DFT results

Crystal  Theory  Result
+6.5%-strained iridium (111) surface with adsorbed O atoms  HSE06 (our DFT code, free layers: 2, layers: 4)  O adatom adsorption energy (1/4 ML) -2.57 eV; Δφ(θ = 1/4 ML) 0.27 eV
substitutional Sb on Si site 3 (3 Ti, 1 Ge and 2 Si neighbors) in the amorphous Ti0.50(Si,Ge)0.50 contact layer on Si0.5Ge0.5 (sample 17)  r2SCAN  volume change on adding the dopant 0.451 Å^3; residual energy E_res after removing the dopant 0.00031 eV; absolute residual volume change after dopant removal 0.39 Å^3
O_ads on Ir/Re(0001) capped with one monolayer of Tc (strain = +6%)  BEEF-vdW (VASP)  O adatom adsorption energy (1/4 ML) -3.73 eV; Δφ(θ = 1/4 ML) 0.12 eV
As in a void of the film (site 3, with 4 Ti and 4 Si as neighbours) at a contact of amorphous Ti0.50Si0.50 on Si, sample 17  r2SCAN (VASP, relaxed)  dopant segregation energy referenced to the bulk -0.29 eV; ΔSBH for electrons 0.004 eV; volume change on adding the dopant 15.5 Å^3
Ge migration along the CH2–Si⁴⁺–CH2 path (each CH2 replacing O) at the Si(110)/SiO2 interface (model D, around site 6, Si–O–Si angles of 127° and 123°)  HSE06 (VASP, on relaxed structures, force limit: 0.02, mesh: 1, spin orbit: False)  migration barrier height ΔEm 0.36 eV
Mo Σ13(134) GB with interstitial C at site 1  r2SCAN (CP2K, on a learned potential's structure, transmission mesh ang: 130)  specific grain boundary resistance 0.801 fΩ m²
O on Nb–Rh–Nb(110) under -2% strain  HSE06 (our DFT code)  O adatom adsorption energy (1/4 ML) -5.33 eV; O adsorption energy (θ = 1/4 → 1/2 ML) -4.63 eV; Δφ(θ = 1/4 ML) 0.04 eV
Sb diffusion hop via Si⁰–Si³⁺–O at the SiO2/Si(111) interface (model B, entry 13, d(Si–Si) = 2.38 Å, ∠Si–O–Si = 130°)  HSE06  form. energy w.r.t. the atom in c-Si 1.32 eV; energy difference for the hop (final minus initial) 3.71 eV; migration barrier height ΔEm 4.80 eV